Relaxed structures from a DFT study of a free-standing (011) film of 8 cation layers cut from polar orthorhombic (Pca21) ZrO2; polar axis c, at +1.5% biaxial strain, bare, faces named by its polarization as cut

They can include metastable forms, forms that only their symmetry keeps from distorting, and reference structures, such as a clean host or a free molecule. Many lattices were held, and may come from another functional. Learned potentials proposed many of the starting structures, and made any amorphous part.

A film (32 O and 16 Zr atoms), relaxed in r2SCAN+rVV10:
48
Lattice="5.3522 0 0 0 7.2826 0 0 0 26.9" pbc="T T F"
O 2.554 1.584 7
O 2.554 5.225 7
O 0.096 1.584 7.063
O 0.096 5.226 7.064
Zr 1.417 3.404 7.408
Zr 1.416 7.045 7.408
Zr 4.022 1.584 8.483
Zr 4.022 5.225 8.483
O 2.888 3.404 8.772
O 2.889 7.046 8.771
O 0.083 3.404 8.925
O 0.084 7.046 8.926
O 4.318 1.584 10.633
O 4.318 5.226 10.633
O 1.507 1.584 10.787
O 1.507 5.225 10.787
Zr 0.485 3.404 11.015
Zr 0.485 7.045 11.016
Zr 3.038 1.585 12.231
Zr 3.037 5.226 12.231
O 2.006 3.405 12.465
O 2.007 7.046 12.465
O 4.548 3.404 12.586
O 4.548 7.046 12.587
O 3.482 1.585 14.317
O 3.482 5.226 14.317
O 0.672 1.585 14.439
O 0.672 5.226 14.439
Zr 4.994 3.405 14.673
Zr 4.994 7.046 14.673
Zr 2.194 1.587 15.889
Zr 2.195 5.228 15.889
O 1.174 3.406 16.116
O 1.174 7.048 16.116
O 3.716 3.404 16.271
O 3.716 7.046 16.271
O 2.604 1.585 17.978
O 2.604 5.226 17.978
O 5.152 1.584 18.132
O 5.152 5.226 18.133
Zr 4.02 3.405 18.42
Zr 4.02 7.047 18.42
Zr 1.275 1.585 19.496
Zr 1.275 5.227 19.496
O 2.599 3.405 19.844
O 2.599 7.046 19.843
O 0.141 3.405 19.9
O 0.141 7.046 19.9

A film (32 O and 16 Zr atoms), relaxed in r2SCAN+rVV10:
48
Lattice="5.3522 0 0 0 7.2826 0 0 0 26.9" pbc="T T F"
O 2.5 1.587 7.009
O 2.5 5.229 7.009
O 0.041 1.588 7.062
O 0.041 5.228 7.062
Zr 1.369 3.407 7.409
Zr 1.37 7.048 7.409
Zr 3.977 1.588 8.489
Zr 3.977 5.229 8.489
O 2.845 3.408 8.775
O 2.846 7.049 8.775
O 0.044 3.407 8.928
O 0.045 7.048 8.927
O 4.3 1.587 10.633
O 4.3 5.228 10.633
O 1.494 1.586 10.788
O 1.494 5.227 10.788
Zr 0.477 3.406 11.011
Zr 0.477 7.047 11.011
Zr 3.032 1.587 12.234
Zr 3.032 5.229 12.234
O 2.005 3.407 12.464
O 2.005 7.048 12.464
O 4.551 3.405 12.585
O 4.551 7.046 12.585
O 3.508 1.585 14.313
O 3.508 5.226 14.313
O 0.702 1.583 14.434
O 0.702 5.224 14.434
Zr 5.028 3.403 14.663
Zr 5.028 7.044 14.663
Zr 2.232 1.583 15.888
Zr 2.232 5.225 15.888
O 1.216 3.404 16.108
O 1.216 7.045 16.108
O 3.762 3.404 16.266
O 3.762 7.046 16.266
O 2.665 1.584 17.972
O 2.665 5.225 17.972
O 5.216 1.583 18.124
O 5.215 5.224 18.124
Zr 4.084 3.404 18.411
Zr 4.084 7.045 18.411
Zr 1.338 1.583 19.49
Zr 1.338 5.224 19.49
O 2.664 3.403 19.836
O 2.664 7.045 19.836
O 0.205 3.403 19.891
O 0.205 7.045 19.891
